Formula & Case & Theory & Nearest-neighbour distance d$_{NN}$ of Ce (neighbour: C), charge -1 [Å] & off-center distance of the Ce dopant, charge state -1 [Å] \\
\hline
diamond (C) & Ce substitutional & DFT (r2SCAN) & 1.99 & 0.05 \\